Simulation summary

With SOGGA, we obtain for a (001)-oriented surface of BiZr₈ in I4/mmm, tetragonal (8.4 Å thin film) a density of states within about 0.2 eV of the Fermi energy of 1.583 states/eV per atom. Calculations on a (100)-oriented surface of Ni₅Pd₂Pt₂ in C2/m, monoclinic (5.2 Å thin film) with r2SCAN yield a density of states within about 0.2 eV of the Fermi energy of 1.220 states/eV per atom, a near-EF spin polarization of -70.07 % and a maximum local spin moment of 0.998 μ_B. Calculations on a (110)-oriented surface of PtRhMo in I4mm, tetragonal (7.7 Å thin film) with r2SCAN yield a density of states within about 0.2 eV of the Fermi energy of 1.068 states/eV per atom. Calculations on TaSr₂O₄ in I4/mmm, tetragonal with HSE06 yield a density of states within about 0.2 eV of the Fermi energy of 0.301 states/eV per atom. With HSE12s, we obtain for a (101̄1)-oriented surface of Sn₂Ni₃Au₂ in R3̄m, rhombohedral (11.0 Å thin film) a density of states within about 0.2 eV of the Fermi energy of 0.388 states/eV per atom. Calculations on a (001) surface slab of Co₄SrGe₆ (~8 Å thick, indexed on the ordered crystal's axes, outermost Ge replaced by Sn) with vdW-DF-C09 yield a density of states within about 0.2 eV of the Fermi energy of 0.509 states/eV per atom. Calculations on Zn₅Au₂Ir in I4/mmm, tetragonal with r2SCAN+SOC yield a density of states within about 0.2 eV of the Fermi energy of 0.255 states/eV per atom. Calculations on a (110)-oriented surface of CdLi₂Ge in Fm3̄m, cubic (9.0 Å thin film) with r2SCAN+rVV10 yield a density of states within about 0.2 eV of the Fermi energy of 0.239 states/eV per atom. Calculations on the (11-20) surface of Sr2CoCuP2 in P-6m2 (5.9 Å film) with PBEsol yield a density of states within about 0.2 eV of the Fermi energy of 0.502 states/eV per atom, a near-EF spin polarization of 12.75 % and a maximum local spin moment of 0.438 μ_B. Calculations on the (100) surface of NbPt3 in Pmmn (9.1 Å film) with MS-B86bl yield a density of states within about 0.2 eV of the Fermi energy of 0.598 states/eV per atom. Calculations on the (110) surface of Pd5Ni in P4/mmm (3.8 Å film) with r2SCAN (remark: doubtful) yield a density of states within about 0.2 eV of the Fermi energy of 1.095 states/eV per atom and a near-EF spin polarization of -53.26 %. Calculations on the (001) surface of HoAu2 in I4/mmm (9.0 Å film) with HSE06 (remark: doubtful) yield a density of states within about 0.2 eV of the Fermi energy of 0.600 states/eV per atom.